Task: estimate the one-shot HSE06 on r2SCAN+rVV10 orbitals and geometries result for a free-standing (010) slab of monoclinic (P21/c) Hf0.5Zr0.5O2 with 6 cation layers (alternating Hf and Zr planes, 1 HF adsorbed per 27 Å² cell on each surface) (remark: not checked against measurements).
Answer: surface energy (mean of both faces, relative to the crystal and free HF at 0 K) 0.31 J/m², energy with respect to the bulk monoclinic (P21/c) phase and isolated HF at 0 K 86.6 meV per cation and adsorption energy per HF relative to the bare film (negative if favorable) -1.728 eV

Task: estimate the r2SCAN-D4//ωB97X-D3(BJ) result for the gas-phase reaction HfCl4 + SiH(NH2)3 → HfHCl3 + SiCl(NH2)3 (second reactant: a molecular model of a hydride on nitride; surface modeled: silicon nitride) (remark: not checked against measurements; the saddle lies below the separated products; another of the model's groups binds in the highest saddle, which may lie too low; a lower saddle may exist).
Answer: activation enthalpy at 298 K relative to the separated reactants on the singlet surface 3.9 kJ mol⁻¹

Q: What does a collision-limit estimate on CCSD(T)//PBE0-D3(BJ) give for the gas-phase reaction BH2(iBu) → BH2 + iBu (remark: not checked against measurements)?
A: The upper-limit estimate of log10(k∞ / s⁻¹) at T = 200 °C is -28.3, the upper-limit estimate of log10(k∞ / s⁻¹) at T = 300 °C is -20.1 and the upper-limit estimate of log10(k∞ / s⁻¹) at T = 400 °C is -14.3.

Q: What does HSE06 on r2SCAN geometries give for an O atom (bonded to 2 In and 1 Zn; 3.01 Å from the defect) at an O vacancy (charge +2; the missing O was bonded to 1 In, 1 Ga and 1 Zn; nearest metals In at 2.1 Å, Ga at 2.3 Å, Zn at 2.4 Å, In at 3.0 Å and In at 3.4 Å) in amorphous-phase InGaZnO4 (remark: such values missed their lab check; a learned potential made the glass)?
A: The ¹⁷O quadrupole coupling constant (C_Q) is 4.97 MHz.